Simulation summary

formula  symmetry  system  theory  remark  result
the second transition state in the aqueous cleavage of the Si-O bond of Si(OH)3-OGe(OH)3 (a cluster model of SiGe's oxide) by water (helped by H3PO4)  -  3 further explicit waters, etchant at 1 mol/L, associative path; at this point: 2 H transfers  B3LYP-D4/C-PCM  -  Si–O distance to the leaving group 1.798 angstrom; imaginary-mode frequency ν_i (magnitude) 323 cm⁻¹
Ru(0001) (clean surface)  -  reaction Mo(NMe2)4 → Mo(NMe2)3* + NMe2* (Mo(NMe2)4 = tetrakis(dimethylamido)molybdenum), A = 1.01 nm² per cell  optB88-vdW//r2SCAN+rVV10  not checked against measurements  reaction energy with the products still adsorbed, referenced to the separated reactants -4.52 eV
clean Si(001)-(2×1) under +1.5% biaxial strain  -  reaction N (adatom) + Si (top layer) → N (top layer) + Si (adatom) (an adatom's exchange into the top layer), A = 2.44 nm² per surface cell  rev-vdW-DF2//r2SCAN+rVV10  not checked against measurements; its electronic state is in doubt  activation energy 1.09 eV; E_b,rev from an intermediate state 0.67 eV
SiHCH3(a) → CH3(a) + SiH(a) at the Si-terminated MoSi2(112) surface, tetragonal polymorph  -  -  harmonic transition-state theory on optB88-vdW//rev-vdW-DF2  the same calculation in rev-vdW-DF2 missed its lab check on barriers; the surface itself rearranges  base-10 logarithm of the per-site reverse rate constant in s⁻¹ at 300 °C and unit coverages 1.0
N dangling bond (backed by three Ga) with added H near the interface of SiO2 on GaN(1-100)  -  1.0 Å from interface 1 on the GaN side  r2SCAN meta-GGA  one site in one model; a lower structure may be missing; not checked against measurements  hydrogen binding energy (positive when bound, relative to the free atom) for a charge-conserving reaction at q = 0 4.92 eV; energy gain upon attaching an isolated hydrogen atom with the electron chemical potential at the VBM of GaN 4.92 eV; H binding energy relative to the gas-phase atom (positive when bound, E_F midway between the VBM and CBM of GaN) 4.62 eV; binding energy relative to an isolated H atom with the Fermi level at the conduction band minimum of GaN (positive = bound) 3.44 eV
oxygen interstitial (O_i) in low-density amorphous InGaZnO4, density 5.24 g/cc  -  at a site where it rests at charge 0 as a peroxide ion, with O bonded to Ga at 1.91 Å, Ga at 1.95 Å, and O bonded to In at 2.17 Å  DD-PBE0  a learned potential made the glass; not checked against measurements, and a related check on crystals missed; a single hole may be bound too weakly; one site in one model; a lower form of another sort isn't counted  defect correlation energy U_eff -0.66 eV
Cu2O(100) with 5.6 bridging OH/nm² (model of native copper oxide)  -  reaction O-H* + Ru(tmm)(CO)3 → O-Ru(CO)3(tmm·H)* (Ru(tmm)(CO)3 = tricarbonyl(trimethylenemethane)ruthenium) at a full inhibitor layer of (dimethylamino)trimethylsilane (bound by SiMe3(NMe2) + H* → SiC3H9* + C2H7N; 2.8 per nm²), lateral cell area 1.43 nm², under 10 Pa of gas  transition-state theory on HSE06-D3(BJ)//r2SCAN+rVV10  not checked against measurements; from a constrained structure, not a true saddle; with estimated vibrations  E_a(from adsorbed state, 250 °C) in the Arrhenius rate law 4.15 eV; decadic logarithm of the rate coefficient in s⁻¹ for reaction out of the adsorbed state at 250 °C -27.1; log10 of the reactive sticking coefficient at 250 °C -42.1
elemental silicon  Fd-3m  1/6[11-2](111) slip, twinning GSFE path, glide set, starting from a crystal with an intrinsic stacking fault on the adjacent plane  PBEsol on r2SCAN geometries  not checked against measurements  unstable stacking fault energy γ_usf relative to the perfect crystal, relaxed only along the fault normal 1768 mJ/m²; generalised planar fault energy at full slip, measured from the fault-free crystal, with relaxation restricted to the normal direction 19.7 mJ/m²